Ca2TeSe [R3m] by r2SCAN+rVV10 -> shear modulus G 4 GPa, modulus of elasticity 12 GPa
Sc2SiTe [#141] by r²SCAN -> shear modulus G 44 GPa, modulus of elasticity 109 GPa
Ta4NbC4 [#87] by r²SCAN -> shear modulus G 180 GPa, modulus of elasticity 445 GPa
Cu2Mg(PO4)2 [#2] by r2SCAN+U -> shear modulus G 50 GPa, modulus of elasticity 130 GPa
rock-salt ScAs [Fm-3m] by r2SCAN+rVV10 -> shear modulus G 63 GPa, modulus of elasticity 154 GPa
CdBeSe2 [#33] by r2SCAN+rVV10 -> shear modulus G 29 GPa, modulus of elasticity 75 GPa
SbO2F [#9] by r²SCAN -> shear modulus G 68 GPa, modulus of elasticity 155 GPa
Fe13Rh3 [#123] by r²SCAN -> shear modulus G 85 GPa, modulus of elasticity 224 GPa
Cu4TiTe4 [I-42m] by r²SCAN -> shear modulus G 28 GPa, modulus of elasticity 73 GPa
NaCa3MgFeSi4O14 [P1] by r2SCAN+U -> shear modulus G 35 GPa, modulus of elasticity 92 GPa
SrLa4Al4TiO15 [#51] by r²SCAN -> shear modulus G 137 GPa, modulus of elasticity 337 GPa
SmOCl [P4/nmm] by r²SCAN -> shear modulus G 41 GPa, modulus of elasticity 106 GPa
ThScSn [#139] by r²SCAN -> shear modulus G 38 GPa, modulus of elasticity 99 GPa
NaGeSbTe3 [P3m1] by r²SCAN -> shear modulus G 21 GPa, modulus of elasticity 53 GPa
Ni8Ge [#139] by r2SCAN+rVV10 -> shear modulus G 94 GPa, modulus of elasticity 247 GPa
orthorhombic dicalcium germanide by r²SCAN -> shear modulus G 24 GPa, modulus of elasticity 59 GPa